First-principles data

crystal & space group & functional & heat of formation [eV per atom] \\
\hline
C10H10F6BrN2P & C2/m & PET-MAD-S 1.6+D3(BJ) (machine-learned potential) & -0.7 \\
Hg5ZnS2Te4 & Cm & PET-OMat-S (machine-learned potential) & -0.2 \\
ZnGa3 & Cmmm & DFT (r2SCAN) & 0.1 \\
CsGa5S8 & #12 & DFT (r2SCAN) & -0.9 \\